According to scalar-relativistic Hartree-Fock, the isolated neutral Si–Ru diatomic system (lowest-energy state found, separate α and β spatial orbitals) (remark: unlike r2SCAN's) has an excess of α over β electrons at an interatomic distance of 0.4 Å of 2, an excess of α over β electrons at an interatomic distance of 0.45 Å of 2, an excess of α over β electrons at an interatomic distance of 1 Å of 2, an excess of α over β electrons at an interatomic distance of 1.3 Å of 2 and an excess of α over β electrons at an interatomic distance of 1.4 Å of 2.
According to rev-vdW-DF2, CH2CC(ads) → CHCC(ads) + H(ads) on RhAl(110) with mixed Al/Rh termination has a C-H bond length in the transition state (breaking bond) of 1.72 Å, an imaginary frequency of the transition state (magnitude, rigid slab) of 850 1/cm, a net charge on the adsorbate at the saddle point (Bader partitioning) of -1.47 e and a zero-point energy contribution to the forward activation barrier of -0.14 eV.
At the HSE06 on r²SCAN geometries level, a Zn atom (bonded to 4 O at 1.94 to 2.02 Å) (the lower in coupling of 2 such) in amorphous multicomponent oxide with In, Ga and Zn cations in a mole ratio of 5:1:6 (quenched, defect-free, sample ID 2) (remark: such values missed their lab check; a learned potential made the glass) shows a ⁶⁷Zn quadrupolar coupling constant C_Q of -20.2 MHz.
According to r2SCAN, Cr_Ga substitutional defect at a 30° Shockley partial with As core in GaAs (gallium arsenide) in F-43m (Burgers vector 1/6⟨112⟩, line along ⟨110⟩, glide plane (111), core structure: glide set, with its core atoms paired along the line, one defect per 16.0 Å of line) (remark: this method missed its lab check in Si; includes the potential of a charged line, which depends on the cell) has a defect–dislocation interaction energy at defect charge q = -1, with attraction counted as positive of 1.09 eV.
At the HISS level, a Si dangling bond (backed by three N) with added H near the interface of SiO2 on Si3N4 (model 2) (5.4 Å into the amorphous Si3N4 from interface 1) (remark: one site in one model; the defect moves or rebonds away from this site; a lower structure may be missing; not checked against measurements) shows a reaction energy for defect passivation using H2 molecules as source or sink of atoms, Fermi level at the middle of the amorphous Si3N4 band gap (exothermic negative) of -0.69 eV.
At the PBE0-D3(BJ)//ωB97X-D3(BJ) level, the gas-phase dissociative ionization e⁻ + SeCl → Se + Cl⁺ + 2 e⁻ (remark: not checked against measurements) shows a thermochemical threshold at 0 K of 15.79 eV.
At the r²SCAN+rVV10 level, the reaction N-SiH2(NEt2)* + N → N-SiH(NEt2)* + NH (hydrogen abstraction by a radical; following N-H* + SiH2(NEt2)2 → N-SiH2(NEt2)* + HNEt2; the grafted Si is bonded to one NH of the surface) on (0001) face of β-Si3N4 bearing 6.0 NH2 and 6.0 NH per 100 Å² (cell area 1.50 nm²) shows a zero-point energy correction to the activation barrier from the adsorbed state of -0.11 eV, a zero-point vibrational energy (ZPVE) correction to the transition state energy with respect to the isolated reactants of -0.10 eV and a ZPE correction to the reaction energy from separated reactants to separated products of -0.05 eV.
At the r2SCAN level, fluorite-type Ga2Pt in Fm-3m (remark: not checked against measurements) shows a percentage Pt s character of the projected density of states at the Fermi level of 2 %, a Pt-p fraction of the projected DOS at the Fermi energy of 4 %, a Pt d-state weight in the summed PDOS at E_F of 22 %, a percentage Ga s character of the projected density of states at the Fermi level of 11 %, a Ga-p fraction of the projected DOS at the Fermi energy of 61 % and a Ga d-state weight in the summed PDOS at E_F of 1 %.
At the PBE0-D3(BJ) level, gaseous AlCl2(OSiH3) shows a magnitude of the dipole moment of 0.92 D, a HOMO eigenvalue of -9.02 eV, a calculated HOMO/LUMO gap, ΔE_H-L of 7.67 eV, a ZPE of 86.6 kJ/mol, a S⦵(298 K) of 388 J/(mol K) and a harmonic ν̃ of the most intense IR band of 1154 1/cm.
According to r2SCAN, an O atom (neighbours In at 2.16 Å (which has 5 O), In at 2.17 Å (4 O), In at 2.20 Å (5 O), In at 2.28 Å (6 O); 2.92 Å from the defect) at an O vacancy (charge +1; the missing O was bonded to 3 In; nearest metals In at 2.0 Å, In at 2.2 Å, In at 2.3 Å, In at 3.1 Å and In at 3.6 Å) in amorphous multicomponent oxide with In, Ga and Zn cations in a mole ratio of 10:1:1 (remark: a learned potential made the glass; it may ionize in a larger cell; this form is never the stable one in HSE06) has a local s spin magnetization inside the PAW sphere of 0.007 electrons and a l = 1 projected spin population in the atom's PAW augmentation sphere of 0.044 electrons.
At the r²SCAN+rVV10 level, monoclinic (P21/c) HfO2:Zr, 25% cation substitution, dopants in successive adjacent cation planes perpendicular to the polar phase's c direction (Hf24Zr8O64 supercell, zero stress) shows an average Born effective charge of Zr of 5.21 e, an average Born effective charge of Hf of 5.17 e and an average Born effective charge of O of -2.59 e.
According to r²SCAN+rVV10, an O vacancy at the 180° domain boundary on the (010) plane in polar Pca2₁ HfO2 (with the tetragonal pattern kept and the polar layers in register, at -1% biaxial strain across the polar axis, charge +2, defect at (0.25, 0.75, 0.25) of the non-polar parent's cell, 3-fold O site, one defect per 53 Å² of wall, wall moving with oxygen staying in its cation tetrahedron) (remark: not checked against measurements) has an E_b of the pristine domain wall (same wall area) of 0.213 eV.